In5AlN6 in Cm, +0.75% uniaxial strain along [100] / DFT-PBEsol / length of lattice vector a: 12.84 angstrom / lattice parameter b: 3.449 angstrom / lattice constant c: 8.193 angstrom / calculated density: 6.490 g cm⁻³ / mean nearest-neighbour distance: 2.065 angstrom / minimum first-shell coordination distance d_min of N: 1.898 angstrom